First-principles data

Task: estimate the ωB97M-V//ωB97X-D3(BJ) result for the exit-channel complex of the protolysis NbF₅(g) + HCl(g) → NbClF₄(g) + HF(g) (singlet) (remark: not checked against measurements).
Answer: relative enthalpy ΔH at 298 K (isolated reactants taken as zero) 1.2 kJ/mol

Q: What does r2SCAN-D4//ωB97X-D3(BJ) give for the gas-phase ion-pair formation e⁻ + ZrF4(OMe2) → ZrF4⁻ + Me2O⁺ + e⁻ (remark: not checked against measurements)?
A: The 0 K thermochemical threshold energy is 9.73 eV.

Task: estimate the CCSD(T)//ωB97X-D3(BJ) result for the gas-phase ion-pair formation e⁻ + AsHCl2 → AsCl2⁺ + H⁻ + e⁻ (remark: not checked against measurements).
Answer: 0 K thermochemical threshold energy 10.67 eV

Task: estimate the scalar-relativistic LDA result for an isolated Na⁰–Co⁰ atom pair (lowest electronic state found, head-on collision, by centre-of-mass energy) (remark: not checked against measurements).
Answer: turning-point distance for a collision energy of 1000 eV 0.4167 Å and turning-point distance for a collision energy of 3000 eV 0.2733 Å

Task: estimate the LDA on r2SCAN geometries result for 1/3[1̄21̄0](101̄0) slip in Zr (zirconium) in #194 (under 2% tensile biaxial strain in the plane) (remark: not checked against measurements).
Answer: unstable stacking fault energy γ_usf with in-plane relaxation also allowed 285 mJ/m²

Task: estimate the rev-vdW-DF2 result for loss of one I atom from adsorbed SiClI to the surface, forming SiCl* and I*, on Si-terminated MoSi₂(112) in the tetragonal phase (remark: not checked against measurements; the surface itself rearranges).
Answer: ΔEr (each adsorbed species calculated separately) -0.27 eV

Q: What does harmonic transition-state theory on r2SCAN+rVV10//rev-vdW-DF2 give for the reaction H2* → 2 H* on Ru(0001) precovered with 5.9 I per nm² (1.02 nm² cell) (remark: the same calculation in rev-vdW-DF2 missed its lab check on clean surfaces' barriers)?
A: The log10 of the forward rate coefficient in s⁻¹ at 200 °C is 13.0, the log10 of the forward rate coefficient in s⁻¹ at 300 °C is 13.1, the log10 of the forward rate coefficient in s⁻¹ at 400 °C is 13.1, the log10 of the reverse reaction rate per site in s⁻¹ at unit coverages and 300 °C is 11.6 and the log10 of the reactive uptake coefficient at 300 °C, excluding site blocking by the layer is 0.0.

Task: estimate the LAK on r2SCAN geometries result for an O atom (bonded to 1 In and 2 Zn; 3.78 Å from the defect) at an O vacancy holding one H (charge -1; as H on metal; the missing O was bonded to 1 In and 2 Ga; nearest metals Ga at 1.6 Å, In at 1.6 Å, Ga at 2.2 Å, In at 3.1 Å and Ga at 3.6 Å) in amorphous InGaZnO4 (cooled at 3 K/ps) (remark: such values missed their lab check; a learned potential made the glass; metals trap two of the electrons, and in HSE06 such forms are almost never as stable as charge +1).
Answer: ¹⁷O quadrupolar coupling constant C_Q 1.70 MHz

Q: What does HSE06 ΔSCF give for a Zr atom (bonded to 6 O at 2.01 to 2.53 Å; 2.0 Å from the defect's centre; 3.7 Å into the orthorhombic Hf0.5Zr0.5O2 from the interface) at an O vacancy (charge 0; 3.0 Å into the orthorhombic Hf0.5Zr0.5O2 from the interface) in a stack of orthorhombic Hf0.5Zr0.5O2(100) on amorphous SiO2 (remark: atoms' shifts narrowly missed their lab check; one small model of the interface; the alloy is an ordered stand-in)?
A: The defect-induced shift in the Zr 3d binding energy of the same atom is -1.35 eV.

Task: estimate the HSE06 ΔSCF on r2SCAN geometries result for an O atom (neighbours Zn at 2.03 Å (which has 4 O), In at 2.09 Å (5 O), In at 2.12 Å (5 O), In at 2.34 Å (6 O); 2.43 Å from the defect) at an O vacancy (charge +2; the missing O was bonded to 2 In and 2 Zn; nearest metals In at 2.4 Å, Zn at 2.7 Å, In at 2.8 Å, Zn at 3.2 Å and In at 3.6 Å) in In-Ga-Zn oxide (amorphous, 2:1:2 metal atomic ratio) (remark: not checked against measurements; a learned potential made the glass; includes a lasting rearrangement of the glass; without the cell's charged background, about 0.2 eV higher per unit of positive charge).
Answer: core-electron binding energy shift ΔCEBE of O 1s from the O mean in the defect-free film 0.59 eV

Task: estimate the HSE06 ΔSCF on r2SCAN+rVV10 geometries result for a Mg atom (bonded to 7 C, and to 2 N of the surface) of intact adsorbed MgCp2 on Si(100)-(2×1) slab with one NH₂ at the same end of every dimer in a row and one H at the opposite end (coverage 0.85 per nm²) (remark: its lab check passed, but had no case like this; partly dissociated, with a bond stretched by over 18%; its calibration, in a metal, may not carry over).
Answer: binding energy Eb of the magnesium 2p3/2 level with respect to the vacuum level of the surface without adsorbates (calibrated to one measured line) 54.45 eV

Q: What does rev-vdW-DF2 on r2SCAN+rVV10 geometries give for the reaction Si-N + H2O → Si-OH + H-N of one molecule with one Si-N bond in amorphous SiOCN with 11% H (modelled as Si40O40N18C10H14) (at one 1.76 Å bond picked as typical, with the attacked Si bonded to 2 O and 2 N, and the leaving N to 3 Si at angles of 119° and 124° to the bond) (remark: not checked against measurements; the glass is a bond-switching model; includes a lasting rearrangement of the glass)?
A: The encounter complex energy relative to the infinitely separated molecule and glass is -0.57 eV.

Q: What does rev-vdW-DF2//r2SCAN+rVV10 give for the reaction MoF6 → MoF5* + F* (dissociative adsorption) on clean Al(111) (1.10 nm² cell) (remark: not checked against measurements)?
A: The E_ads of the unreacted molecule (negative = bound) is -2.96 eV, the reaction energy from separated reactants to product is -2.74 eV and the energy of the product at the best site found, relative to the separated reactants is -3.65 eV.

Task: estimate the r2SCAN + spin-orbit coupling + Boltzmann transport with a constant mean free path result for YPdAl in #62 (r2SCAN structure, axes b < a < c) (remark: not checked against measurements).
Answer: transverse ordinary magnetoresistance Δρ/ρ0 (three-axis mean, B × mean free path = 100 T·nm) 3.0 %, transverse ordinary magnetoresistance Δρ/ρ0 (three-axis mean, B × mean free path = 1000 T·nm) 49 %, longitudinal orbital MR (three-axis average, field × mean free path = 100 T nm) 0.68 % and longitudinal orbital MR (three-axis average, field × mean free path = 1000 T nm) 10 %

Q: What does detailed balance with unit sticking on rev-vdW-DF2 give for Cu(P(CH3)3)Cp adsorbed on Al-terminated θ-CuAl2(001) (remark: this method missed its lab check on binding energies)?
A: The log10 of the desorption rate constant in s⁻¹ at 200 °C is -0.3, the log10 of the desorption rate constant in s⁻¹ at 300 °C is 2.9 and the log10 of the desorption rate constant in s⁻¹ at 400 °C is 5.0.

Task: estimate the HISS result for O-site vacancy in amorphous quaternary In–Ga–Zn–O, In:Ga:Zn = 10:1:1 (177-atom sample no. 5, Fermi level at the conduction band minimum, against ½O2) (remark: a learned potential made the glass; not checked against measurements).
Answer: formation plus migration energy for long-range diffusion, from the lowest-energy site, charge state +2 3.36 eV